Calculated properties

Crystal & Space group & System & Method & Remark & Result \\
\hline
rhombohedral Rb$_{2}$CaP$_{2}$O$_{6}$ & R$\bar{3}$m & - & r2SCAN meta-GGA & without LO-TO splitting & highest zone-center phonon 1073 cm⁻¹ \\
triclinic Nb$_{4}$VO$_{12}$ & P1 & - & r²SCAN+U and HSE06 & - & highest polar longitudinal frequency 976 cm-1 \\
triclinic Ag$_{8}$Te$_{3}$Se & P1 & conduction electrons & r²SCAN with spin–orbit coupling & The undoped crystal's own electrons and holes change the coefficient by 10 μV/K or more up to 10¹⁹ per cm³ at 600 K and up to 10¹⁹ at 900 K, and the second set's often at heavier doping and lower temperature too. Those values hang on the gap, and on giving electrons and holes the same relaxation time. r2SCAN usually makes a gap too narrow. HSE06 gives these bands a gap of 0.56 eV & highest power factor over relaxation time (with a coefficient of at least 100 microvolt per K, 900 K) 8.9 ×10¹⁰ W/(m K² s) \\
hexagonal Ca$_{5}$P$_{3}$F & P6$_{3}$/mcm & - & r2SCAN meta-GGA & has imaginary modes & electronic permittivity 7.47; refractive index 2.73; birefringence 0.173; reflectance below the gap 0.216; electronic polarisability 31.2 Å³ per formula unit; highest polar longitudinal frequency 370 cm-1 \\